polar orthorhombic (Pca21) Hf₀.₅Zr₀.₅O₂ with Sc on 9.38% of the cation sites and V on 9.38% of the cation sites, fully relaxed, single Hf₁₃Zr₁₃Sc₃V₃O₆₄ SQS | r2SCAN+rVV10 | V effective coordination number 4.4 | average first-shell bond length of V 1.814 Å | O effective coordination number 3.1 | average first-shell bond length of O 2.079 Å